DFT results

a-InGaZnO4 obtained at a quenching rate of 3 K ps⁻¹, O atom (neighbours Ga at 1.88 Å (which has 4 O), Ga at 1.94 Å (4 O), Zn at 2.18 Å (4 O), In at 2.31 Å (5 O); 2.68 Å from the defect) at an O vacancy (charge +2; the missing O was bonded to 1 In, 2 Ga and 1 Zn; nearest metals In at 2.2 Å, Zn at 2.4 Å, Ga at 2.5 Å, Ga at 2.8 Å and In at 3.1 Å), 1 eV broadening applied, energy calibrant: measured ZnO peak; LAK with a full core hole on r²SCAN geometries (remark: such values missed their lab check; a learned potential made the glass); onset of the O K-edge absorption (where the cross-section reaches 0.25 Mb): 532.33 eV; centroid of the O K-edge absorption (over 528 to 548 eV): 538.57 eV; peak energy of the O K-edge absorption (1st of 3 peaks): 534.5 eV; peak energy of the O K-edge absorption (2nd of 3 peaks): 538.4 eV; peak energy of the O K-edge absorption (3rd of 3 peaks): 543.2 eV